{"formula": "[Au(CH₂N₅)(H₂O)] species in an aqueous medium", "case": "linear, singlet, ligand bound by 1 ring N; ligand, in any protonation state: 5-aminotetrazolate", "xc": "B3LYP-D4/C-PCM with no outer waters", "Au-N(ring) coordination bond length [Å]": 1.999, "Au–O distance to the aqua ligand [Å]": 2.090}